Formula & Symmetry & System & Method & Remark & Result \\
\hline
W$_5$Ag$_2$(110) surface & C2/m & 13.1 Å film & PBEsol & - & surface energy per unit area 2.88 J m-2 \\
NbMo(001) surface & Fd$\bar{3}$m & 12.8 Å film & PET-OMat-S (machine-learned potential) & - & surface energy per unit area 2.85 J m-2 \\
AgCu3 & Imma & - & PBEsol & without LO-TO splitting & highest optical phonon frequency at Γ 238 1/cm \\
TaSi$_2$ & P3$_1$12 & W on the Si site (WSi), 1 in 18 & r2SCAN & - & unit-cell parameter a 4.778 Å; unit cell dimension c 6.652 Å; mean dopant-site bond length (CN = 14) 2.855 Å; volume change per atom 1.416 % \\
GaAl$_3$P$_2$Sb$_2$(010) surface & Cm & 8.2 Å film & TM & - & ionization potential (IP) 5.24 eV \\
RuCo$_4$Ga$_3$ & P4/mmm & - & r2SCAN & - & magnetic moment per atom 0.44 Bohr magnetons per atom \\
ordered Hf$_2$Ge$_{0.5}$Si$_{0.5}$(101) surface & P4/mcc & 10.2 Å film & r2SCAN & - & surface energy per unit area 2.23 J m-2 \\
Hf$_{10}$PtSb$_5$ & C2 & - & BLYP & - & density of states N(E) averaged over approximately E$_F$ ± 0.4 eV 0.677 states/eV per atom \\
K$_2$Na$_2$HgAs$_2$(11$\bar{2}$0) surface & R$\bar{3}$m & 10.6 Å film & TM & - & E$_{vac}$ − E$_{CBM}$ 2.58 eV \\
SnGeSi$_5$C$_3$ & Cm & - & r2SCAN & - & mean interatomic distance between silicon and its 4 nearest neighbouring atoms 2.188 Å; mean interatomic distance between carbon and its 4 nearest neighbouring atoms 2.017 Å \\
ordered Sn$_{0.1}$Ge$_{0.3}$Si$_{0.6}$ & Cm & neutral Si vacancy (VSi) (site 5 of 6), 30-atom cell, from the pure elements & r2SCAN & doubtful & defect formation energy 2.36 eV \\
Fe$_2$RhAu(100) surface & I4/mmm & 7.6 Å film & PBEsol & - & magnetic moment per atom 1.70 Bohr magnetons per atom \\
Mg3Ni2Ga & Fd-3m & neutral Ga vacancy, 24-atom cell & r2SCAN & - & mean radial shift ⟨Δr⟩ of the defect's first neighbours (negative if inward) -0.005 Å; maximum atomic displacement in the host lattice 0.069 Å \\
Co$_2$ZnAl$_3$(101) surface & P4/mmm & 5.5 Å film & LDA & - & computed E$_{gap}$ 0.00 eV \\
Sc$_5$Pt$_4$Sn & P4/mmm & - & r2SCAN+rVV10+SOC & - & density of states N(E) averaged over approximately E$_F$ ± 0.2 eV 0.537 states/eV per atom \\
HfC & P6$_3$/mmc & - & r2SCAN & - & density of states N(E) averaged over approximately E$_F$ ± 0.4 eV 0.191 states/eV per atom \\